When an O atom (bonded to 1 In and 2 Ga; 3.37 Å from the defect) at interstitial H (charge +1; as a hydroxyl; nearest metals Ga at 2.3 Å, Zn at 2.5 Å, Zn at 2.5 Å, In at 2.6 Å and Zn at 2.7 Å) in amorphous InGaZnO₄ is calculated with DFT-r2SCAN (remark: not checked against measurements; a learned potential made the glass; without the cell's charged background, about 0.2 eV higher per unit of positive charge; with the core hole its sign may differ), the initial-state O 1s binding-energy shift (relative to its element's mean in the defect-free film) is 0.27 eV and the initial-state O 1s binding-energy shift (relative to the same atom without the defect) is 0.10 eV.
We ran transition-state theory on HSE06-D3(BJ)//r2SCAN+rVV10 on (diisopropylamino)silane adsorbed on amorphous SiO2 with 4.1 OH per nm² (1.45 nm² cell, gas at 10 Pa) (remark: not checked against measurements; one patch of a glass that a learned potential made; the reference surface relaxed to a lower form; the slab has a lower form) and found that its log10 of the equilibrium fractional coverage by the intact molecule, ignoring reactions (250 °C) is -5.0.